First-principles data

DFT (PBEsol) gives Mg2ZrZn6 [P6/mmm] a minimum optical phonon frequency ω_min at the Γ point (imaginary modes negative) of 78.64 cm⁻¹, an ab-plane electron-phonon resistivity at 300 K of 28.32 uOhm cm, a ρc (phonon-limited, 300 K) of 17.89 uOhm cm, a dimensionless electron–phonon coupling λel-ph of 0.703 and an electron mean free path λ (300 K) of 4.698 nm.

v2-sregTM predicts that L12 Pt3Ag [Pm-3m] (-0.8% uniaxial strain parallel to [001]) has a Fermi-surface average of vF of 4.271 10⁵ m/s.

r2SCAN meta-GGA gives W2Ru2GeSi7 [P4mm] a density of states within about 0.4 eV of the Fermi energy of 0.360 states/eV per atom, a spin polarization near the Fermi level of -17.08 % and a largest atomic spin magnetic moment of 0.164 μ_B.

HSE06 hybrid DFT gives Cu3S2 [R32] a minimum optical phonon frequency ω_min at the Γ point (imaginary modes negative) of 103.9 cm⁻¹.

MACE-MPA-0 (machine-learned potential) predicts that Ti6Nb4CoPd [I4/mmm] ((110) in-plane biaxial strain of +0.5%) has a minimum optical phonon frequency ω_min at the Γ point (imaginary modes negative) of 70.44 cm⁻¹.

rMS-RPBEl predicts that Sr2PdPtO6 [P312] has a direction-averaged hole mass mh (harmonic mean) of 2.752 m_0 and an energy relative to the composition-weighted average of SrPdO3 and SrPtO3 in their P6322 forms of -1.846 meV per atom.

HSE06 hybrid DFT predicts that PbHg2S3 [Cc] (at the lattice parameters of CdHg2S3) (remark: doubtful: a control may not isolate what it is meant to, or may not be quite as described) has a calculated VBM–CBM gap of 2.10 eV.

HISS predicts that SnWMoSe6 [Cm] has a calculated direct band gap of 1.119 eV.

WC predicts that SnGe7Si4 [P1] (+1.6% biaxial strain in the (001) plane, other dimensions held) (remark: doubtful: the gap is so narrow that the bands may be crossed or inverted) has a calculated VBM–CBM gap of 0.02 eV.

r²SCAN+D3(BJ)-ATM gives LiAl2NbO6 [R3] an average electronic part of the relative permittivity of 3.894, a directionally averaged long-wavelength refractive index of 1.973 and an optical birefringence (extraordinary minus ordinary) of -0.091.

PET-OMat-S (machine-learned potential) predicts that Zr3NiAgCuAl3 [P-6] has an E_form of -0.45 eV/atom.

SevenNet-0+D3(BJ) (machine-learned potential) gives MgAcSiBr [R-3m] a cell volume per atom of 28.0 Å3/atom.

SevenNet-0 (machine-learned potential) predicts that Zr4O2SbS [P-6m2] (remark: without LO-TO splitting) has a highest optical phonon frequency at Γ of 336 cm⁻¹.

DFT (PBEsol) predicts that BaCa8As2P4 [P1] has a cell volume per atom of 27.7 Å3/atom.

HSE06 hybrid DFT predicts that BaAu4ZnIn [I-4m2] has an elastic stiffness constant C33 of 129.4 GPa, an elastic stiffness constant C44 of 15.23 GPa, a polycrystalline Poisson's ratio ν (Hill average) of 0.371, an isotropic aggregate VP of 2.898 km/s, a polycrystalline transverse sound velocity of 1.314 km/s and a θD^el of 158.8 K.

PBEsol+SOC predicts that YAuZn2Ga [I-4m2] has a density of states within about 0.2 eV of the Fermi energy of 0.486 states/eV per atom.